crystal; space group; theory; volume [Å3/atom]
In3BP3As; Cm; DFT (PBEsol); 21.9
TaNi6Si4; P-6m2; DFT-LDA; 11.4
NaLiZnO2; P3m1; PET-OMat-S (machine-learned potential); 11.3
HfNbSe3Te; P3m1; r²SCAN+rVV10; 24.8